First-principles data

1. an S vacancy with added F near the interface of amorphous HfO2 on monolayer MoS2, 1.5 Å into the monolayer MoS2 from interface 1: r2SCAN+rVV10 (remark: one site in one model; not checked against measurements) binding energy (positive if bound) relative to interstitial F 0.3 Å into the monolayer MoS2 (Fermi level at the VBM of monolayer MoS2) 2.4 eV, binding energy (positive if bound) relative to interstitial F 0.3 Å into the monolayer MoS2 (Fermi level at mid-gap of monolayer MoS2) 0.67 eV